## Ni5Al, (010) film, about 11 Å thick ({110} on the underlying cubic axes), with Pt for the outermost Ni
GGA-PBEsol results
work function: 5.26 eV

## Ru3Pt5 (P4/mmm, no. 123)
r²SCAN results
heat of formation: 0.02 eV per atom